| compound | symmetry | system | method | remark | E$_{form}$ [eV per atom] |
|---|---|---|---|---|---|
| rhombohedral Ti$_2$CN | R$\bar{3}$m, No. 166 | - | PET-OMAD-S (machine-learned potential) | - | -1.50 |
| monoclinic BiPTa$_2$O$_4$Se$_4$ | Cm, No. 8 | - | MACE-MPA-0 (machine-learned potential) | - | -1.34 |
| MgMnS2 | Cm | - | SevenNet-0 (machine-learned potential) | not the ground state | -0.88 |
| TiIrO4 | Cmmm | - | DFT-PBE | doubtful: it includes the strain energy of another functional's geometry | -1.89 |
| hexagonal VRu$_3$Zr$_3$Si$_2$ | P$\bar{6}$2m, No. 189 | - | PET-MAD-S 1.6 (machine-learned potential) | - | -0.77 |
| orthorhombic ordered Ge$_{0.8}$Si$_{0.2}$ | Imm2, No. 44 | - | DFT-PBE | - | 0.02 |
| monoclinic Ga$_2$InSc$_3$N$_6$ | C2/m, No. 12 | - | DFT-PBEsol | doubtful: it includes the strain energy of another functional's geometry | -1.19 |
| LaYAl2O6 | R32 | - | DFT (LDA) | - | -3.66 |
| monoclinic WReS$_4$ | Pm, No. 6 | two-dimensional crystal, 1 layer | DFT (LDA) | doubtful: it includes the strain energy of another functional's geometry | -0.70 |
| 1T-VS2 | P-3m1 | sheet, 1 layer | DFT (LDA) | - | -1.01 |
| cubic Cd$_2$RbCsBr$_6$ | Fm$\bar{3}$m, No. 225 | - | DFT-PBEsol | - | -1.35 |
| monoclinic ordered Hf$_{0.4}$Zr$_{0.6}$N | C2/m, No. 12 | - | MACE-MPA-0 (machine-learned potential) | - | -1.78 |